{"compound": "TaWAs4", "space_group": "Cm, monoclinic", "system": "neutral arsenic vacancy (V_As) (next to 3 As, 2 Ta and 3 W), cell size N_atoms = 36", "method": "PBE", "avg. 1NN radial relaxation around the defect (+ outward, − inward) [Å]": 0.015, "maximum atomic displacement in the host lattice [Å]": 0.170}
{"compound": "SrPbTi2O6", "space_group": "Pmm2, orthorhombic", "system": "neutral titanium vacancy (V_Ti), cell size N_atoms = 30", "method": "PBE", "avg. 1NN radial relaxation around the defect (+ outward, − inward) [Å]": 0.275, "maximum atomic displacement in the host lattice [Å]": 1.014}
{"compound": "sulvanite-type Cu3TaSe4", "space_group": "P-43m", "system": "neutral Cu vacancy, 32-atom cell", "method": "r2SCAN", "avg. 1NN radial relaxation around the defect (+ outward, − inward) [Å]": 0.016, "maximum atomic displacement in the host lattice [Å]": 0.049}
{"compound": "wurtzite AlN", "space_group": "P63mc", "system": "neutral N vacancy, 48-atom cell", "method": "r2SCAN", "avg. 1NN radial relaxation around the defect (+ outward, − inward) [Å]": -0.013, "maximum atomic displacement in the host lattice [Å]": 0.088}
{"compound": "HfTiSi4", "space_group": "F222", "system": "neutral Ti-on-Si antisite (10-fold site), 36-atom cell", "method": "PBEsol", "avg. 1NN radial relaxation around the defect (+ outward, − inward) [Å]": 0.021, "maximum atomic displacement in the host lattice [Å]": 0.186}
{"compound": "ordered RuGe0.25Si0.75", "space_group": "R3, rhombohedral", "system": "neutral ruthenium vacancy (V_Ru) (next to 1 Ge, 6 Ru and 6 Si), cell size N_atoms = 32", "method": "PBE", "avg. 1NN radial relaxation around the defect (+ outward, − inward) [Å]": -0.060, "maximum atomic displacement in the host lattice [Å]": 0.199}
{"compound": "ordered Ga1.5Al0.5O3", "space_group": "R3, rhombohedral", "system": "neutral aluminum vacancy (V_Al), cell size N_atoms = 40", "method": "PBEsol", "avg. 1NN radial relaxation around the defect (+ outward, − inward) [Å]": 0.180, "maximum atomic displacement in the host lattice [Å]": 0.232}
{"compound": "RuNi", "space_group": "R-3m, rhombohedral", "system": "neutral ruthenium vacancy (V_Ru), cell size N_atoms = 32", "method": "r2SCAN", "avg. 1NN radial relaxation around the defect (+ outward, − inward) [Å]": -0.044, "maximum atomic displacement in the host lattice [Å]": 0.072}